DFT results

## Hf3Ti5N8 (P2/m), +2% biaxial strain in the (001) plane
PET-OMat-S (machine-learned potential) results
energy relative to the unstrained cell: 11.81 meV/atom
mean in-plane stress, positive in tension: 8.986 GPa